[r2SCAN+rVV10 on rescaled rev-vdW-DF2 geometries] near-surface outward diffusion of atomic P in the Al-terminated RuAl(100) slab, θ = 1.4 P atoms nm⁻², segregation from the preferred site 2.15–4.3 Å deep to the preferred surface site (remark: not checked against measurements; metastable, as a structure with a displaced host atom lies over 1 eV lower; the saddle leads to a state with a displaced host atom; not the effective barrier, as the route passes a lower minimum that would trap the atom): energy of the saddle point relative to the starting site (without zero-point energy) = 0.14 eV
[r2SCAN with HSE06 band edges] YAG (Y3Al5O12) [Ia-3d], As on Y's site, in the growth that favours it most, with chemical potentials relative to the elements of 0 eV for As and -6.7 eV for Y (remark: not checked against measurements): formation energy with Fermi level at valence band top (charge -1) = 7.07 eV, formation energy with Fermi level at valence band top (charge -2) = 11.84 eV
[B3LYP-D4/C-PCM] second intermediate in the aqueous cleavage of the Ge-O bond of Ge(OGeH₃)(OH)₂-OGeH₃ (a cluster model of GeO₂) by acid hydrolysis with H₃O⁺, 3 further explicit waters, etchant at 1 mol/L, associative path; at this point: adduct: Ge-O distance (bond to the leaving group) = 2.135 Å
[r²SCAN] Nb self-diffusion in bulk bcc Nb (remark: this method missed its lab check): migration barrier of the Nb vacancy = 0.42 eV, migration barrier of the Nb self-interstitial = 0.22 eV
[HSE06 ΔSCF on r2SCAN+rVV10 geometries] (1̄11)-oriented monoclinic ZrO₂ after surface hydroxylation (4.5 × 10¹⁴ OH/cm² in bridging sites), C atom (bonded to 3 H and N; one of 6 alike) of intact adsorbed HfCp(NMe2)3, areal coverage of 0.75 per square nanometer (remark: its lab check passed, but had no case like this; partly dissociated, with a bond stretched by over 18%; at best metastable, as a reacted form is lower; a bond of the surface opens): core-level C 1s binding energy (from the vacuum level of the adsorbate-free surface, calibrated to one measured line) = 289.65 eV
[HSE06 (relaxed in HSE06) + transition-state theory with r2SCAN prefactors] an O vacancy holding two H in amorphous InGaZnO4 (cooled at 3 K/ps), mean over sites (remark: a learned potential made the glass; not checked against measurements; in r2SCAN it would probably ionise first at some sites): log10 of the lowest-barrier hop's rate per second (charge 0, from two H on metals to H2, at 100 °C) = -3.3, log10 of the lowest-barrier hop's rate per second (charge 0, from two H on metals to H2, at 250 °C) = 1.5
[r2SCAN on HSE06 geometries] corundum (Al₂O₃), Ta in an interstitial position, charge -1, spin 1, about C1 symmetry, nucleus: O with 4 Al at 1.82 to 2.14 Å, 3.23 Å from the atom with the most spin (remark: this charge is never the stable one; the ground state is unsure): quadrupole coupling eQVzz/h of ¹⁷O = 2.34 MHz, net spin on the atom (in its Voronoi cell) = 0.053 electrons
[optB88-vdW//rev-vdW-DF2] the reaction MoCp2* → Mo(Cp)* + (Cp)* on Si-terminated Mo5Si3(110) (remark: this method puts whole depositions too far uphill): reaction energy (each species adsorbed separately) = -0.49 eV
[one-shot HSE06 on r2SCAN+rVV10 orbitals and geometries] unsupported (1̄11) nanosheet comprising 6 cationic layers of m-Hf₀.₅Zr₀.₅O₂ (P21/c), Hf and Zr in alternate planes, with 2 H2O taken up on each face, doped with 2 N for O and 1 O vacancy per 44 Å² cell, dopants in the second cation layer at the face with the higher vacuum level before doping (remark: the same calculation in r2SCAN+rVV10 missed its lab check): segregation energy from the film's middle (negative if favorable) = -0.026 eV per N
[DD-RSH-CAM] rhombohedral Bi₂Se₃, As-for-Se substitution, 6c site, 3-fold coordinated by bismuth, average site–Bi distance 2.85 Å (remark: spin-orbit coupling matters here, and is left out; a charge may not be stable; an unsure finite-size correction; this method missed its lab check): transition level above valence band (+5/-1) = 0.17 eV, transition level below conduction band (+5/-1) = 0.58 eV
[r2SCAN ΔSCF on r2SCAN+rVV10 geometries] hydroxylated hexagonal La2O3(0001), with 10.0 OH per nm², C atom (in C2H6In; bonded to 3 H and In; one of 2 alike) of the adsorbed product of the step O-H* + InMe3 → O-InMe2* + CH4, coverage 0.83 per nm² (remark: not checked against measurements; one of several forms of this termination; the surface is metastable, as it has a lower form; the product may have lower forms): initial-state part of the C 1s shift (relative to C bonded to 3 H and In in gaseous InMe3) = -0.33 eV
[r²SCAN] Ga₂O₃ in the amorphous state, O atom (bonded to 3 Ga at 1.81 to 1.96 Å), pristine structure from quench run 8 (remark: such values missed their lab check; a learned potential made the glass): quadrupole coupling C_Q of ¹⁷O = 5.80 MHz, field-gradient asymmetry η = 0.40
[B3LYP-D4/C-PCM] the aqueous cleavage of the Si-O bond of Si(CH3)2(OH)-OSiH3 (a cluster model of a low-k organosilicate) by F⁻ with NH4⁺, 3 further explicit waters, etchant at 1 mol/L, its parts already together, associative path (remark: this method missed its lab check): Gibbs energy rise at 25 °C (between the two points that set ωB97M-V's barrier) = 86.0 kJ/mol
[HSE06 on r2SCAN geometries] amorphous mixed oxide of indium, gallium and zinc in the atomic proportions 2:1:3, Zn atom (bonded to 4 O; 2.66 Å from the defect) at an O vacancy holding two H (charge 0; as two H on metals; the missing O was bonded to 4 In; nearest metals In at 2.2 Å, In at 2.3 Å, In at 2.4 Å, In at 2.8 Å and Zn at 3.0 Å) (remark: such values missed their lab check; a learned potential made the glass; the sign means little, as η is near 1): quadrupole coupling C_Q of ⁶⁷Zn = -25.4 MHz
[r2SCAN+rVV10] amorphous SiO₂ with a free OH coverage of 1.4 per nm², ligand transfer O* + COCl2 → O-COCl* + Cl*, which hands Cl to a top Si atom (originally bonded to 4 O), 1.45 nm² supercell (remark: not checked against measurements; one patch of a glass that a learned potential made; the site is in a strained three-membered ring; the surface is metastable, as it has a lower form): adsorption energy before reaction (negative if bound) = -0.54 eV, reaction energy (from the separated reactants to the product) = -1.49 eV, reaction energy (from the separated reactants to the product, at the best site found) = -1.78 eV
[rev-vdW-DF2] the transition state for diffusion of F into the Si-terminated PtSi(011) surface, axes b < a < c, the most weakly bound atom of an adsorbed layer of 10.1 F atoms/nm² (8 per cell), with the others left on the surface, between its most stable site on the surface and that up to 2.37 Å deep (remark: the layer reconstructs the surface, and other reconstructions may be lower; the saddle leads to a state with a displaced host atom; the saddle leads to a state with another adatom moved): vibrational frequency of F in the fixed host (lower of two modes across the path) = 220 cm⁻¹, vibrational frequency of F in the fixed host (higher of two modes across the path) = 493 cm⁻¹
[DD-PBE0 on HSE06 geometries] 4H-CSi, defect pair of a Mg-for-Si substitution and a Ti-for-Si substitution, 4H polytype, charge -1, spin 1/2, on the quasi-cubic site of Si and the quasi-cubic site of Si, about C1 symmetry, nucleus: C with 4 Si at 1.88 to 1.90 Å, 2.88 Å from the atom with the most spin: isotropic ¹³C hyperfine coupling a = 11.6 MHz, axial ¹³C hyperfine coupling b (A∥ = a + 2b) = 6.21 MHz, net spin on the atom (in its Voronoi cell) = 0.055 electrons
[r2SCAN+rVV10] a free-standing (001) film of 6 cation layers cut from monoclinic (P21/c) ZrO2, 2×1 cell, bare, doped with 1 Sn for Zr per 54 Å² cell, dopants in the middle layers (remark: not checked against measurements): mean change on doping in the bond vectors of cation layer 1 (counted from the surface, mean of both faces) = 0.03 Å, mean change on doping in the bond vectors of cation layer 2 (counted from the surface, mean of both faces) = 0.06 Å, mean change on doping in the bond vectors of cation layer 3 (counted from the surface, mean of both faces) = 0.07 Å
[rev-vdW-DF2] reaction Ru(acac)2(CO)₂* → Ru(acac)2(CO)* + CO* on Ru(0001) precovered with 15.7 Zn per nm², 1.59 nm² cell, acac: acetylacetonate (remark: this method missed its lab check on clean surfaces' barriers): activation barrier from the adsorbed reactant = 1.75 eV, energy of the transition state relative to the gas-phase reactant = 1.25 eV
[HSE06+rVV10 on r2SCAN+rVV10 geometries] single V atom on freestanding 1T-TiS₂ monolayer with two S vacancies at nearest sites on opposite faces (remark: not checked against measurements; the empty opening is metastable; assumes that the spin changes freely): barrier to pass through the sheet from where it lands = 1.11 eV
[binary-encounter-Bethe (BEB) theory on G0W0 levels//ωB97X-D3(BJ)] gaseous SiF3(O2CH), name: trifluoro(formato)silane (remark: this method missed its lab check): peak total electron-impact ionization cross section = 10.1 Å²
[r²SCAN] cubic BeCu [Pm3̄m], under (112)[1̄1̄1] shear, all other stress components relaxed (remark: the structure may change to another form before the highest stress): true shear stress (at 31.5% shear strain) = 4.41 GPa, true shear stress (at 35% shear strain) = 3.99 GPa
[RPBE on r2SCAN geometries] orthorhombic MoN [Pnma], Na diffusing by the vacancy mechanism, Mo-site substitution plus Mo vacancy, b < c < a cell convention, element-rich limits at the elemental phases or spontaneous vacancy onset, ignoring other compounds (remark: the same calculation in r2SCAN missed its lab check; the perfect host can distort, which makes this less sure; a structure wasn't relaxed in its final electronic state; diffusion in real samples may be far faster): activation energy of diffusion with equilibrium vacancies (Mo-rich) = 2.96 eV, activation energy of diffusion with equilibrium vacancies (N-rich) = 2.52 eV
[r²SCAN] cubic AsGa, defect pair of a Mg-for-Ga substitution and a Si-for-Ga substitution, charge 0, Cs symmetry, local vibrational mode: the highest of 6: harmonic wavenumber = 390 cm-1, harmonic wavenumber (64-site cell, one k-point) = 389 cm-1, harmonic wavenumber (³⁰Si in place of ²⁸Si at the defect's Si) = 379 cm-1
[transition-state theory on rev-vdW-DF2//r2SCAN+rVV10] Ge(111), with one H on each top Ge atom, etch step (*Ge)SiBr3 → *GeBr + SiBr2(g) (SiBr2 leaving), 1.25 nm² cell (remark: r2SCAN+rVV10 missed its lab check on barriers; the products lie above the transition state; the saddle may be that of another motion): log10 of the rate constant of crossing the barrier in s⁻¹ (25 °C) = -10.9, log10 of the rate constant of crossing the barrier in s⁻¹ (250 °C) = -0.4, log10 of the rate constant of crossing the barrier in s⁻¹ (600 °C) = 5.2
[r²SCAN] amorphous In-Zn oxide (In:Zn = 5:1), O atom (neighbours Zn at 1.95 Å (which has 4 O), In at 2.16 Å (5 O), In at 2.17 Å (6 O), In at 2.47 Å (5 O)), defect-free, quenched sample 5 (remark: not checked against measurements; a learned potential made the glass): initial-state O 1s binding-energy shift (relative to its element's mean in the defect-free film) = 0.39 eV
[LAK on r2SCAN geometries] amorphous Ga-Zn-O with Ga:Zn = 1:5, O atom (bonded to 4 Zn; to 3 Zn without the defect; 2.79 Å from the defect) at interstitial H (charge -1; as H on metal; nearest metals Zn at 1.6 Å, Zn at 1.7 Å, Ga at 3.3 Å, Zn at 3.4 Å and Zn at 3.5 Å) (remark: such values missed their lab check; a learned potential made the glass; usually not the lowest form at this charge; includes a lasting rearrangement of the glass): quadrupole coupling C_Q of ¹⁷O = 1.34 MHz
[RPBE ΔSCF on r2SCAN+rVV10 geometries] bare Ir(111), C atom (bonded to H and 2 C, and to Ir of the surface; C-C 1.48 to 1.52 Å, C-surface Ir 2.12 Å; one of 3 alike) of intact adsorbed CpH, coverage 0.98 per nm² (remark: not checked against measurements): core-level C 1s binding-energy shift (relative to C bonded to H and 2 C in gaseous CpH, a mean over 3 such atoms, after adding the adsorbate-free surface's work function) = -1.02 eV
[DD-r2SCAN] α-GaN, defect pair of a Fe-for-Ga substitution and a N self-interstitial, overall spin moment 3 μB when the defect charge is +1, 4 μB when it is 0, metastable arrangement when it is +1 (remark: may be a broken-symmetry spin state; such values missed their lab check): vertical emission energy if radiative (electron capture at charge +1) = 1.14 eV, vertical photoionization energy (electron release from charge 0) = 2.51 eV, vertical emission energy if radiative (hole capture at charge 0) = 1.18 eV, vertical photoionization energy (hole release from charge +1) = 2.55 eV
[r2SCAN on HSE06 geometries] monoclinic HfO2 [P21/c], F on O's site next to Sc on Hf's site, charge -1, spin 1/2, on the O site with 3 Hf at a mean 2.08 Å, about C1 symmetry, nucleus: Hf with 7 O at 2.04 to 2.26 Å, 5.67 Å from the atom with the most spin: net spin on the atom (in its Voronoi cell) = 0.013 electrons
[HSE06 ΔSCF] SiO2 on 4H-SiC(11-20), O atom (bonded to 2 Si at 1.58 to 1.59 Å with an angle of 161°; 4.7 Å from the defect's centre; 4.9 Å into the amorphous SiO2 from the interface) at an O vacancy (charge 0; 2.0 Å into the amorphous SiO2 from the interface) in a stack (remark: atoms' shifts narrowly missed their lab check; one small model of the interface): core-level O 1s binding-energy shift (relative to the same atom without the defect) = 0.02 eV
[PBEsol on r2SCAN geometries] Re on Ru's site in amorphous Ru37Ta37N26, mean over sites (remark: not checked against measurements; a learned potential made the glass; only 2 sites gave a value; sites were chosen for an easy hop of the host's atom): barrier to hop into a neighbouring Ru vacancy = 1.37 eV